Computed values

NiPt4(1 1 0) surface (I4/m), terminated by half a layer of Ni, with Pt beneath / r²SCAN / work function φ: 5.0 eV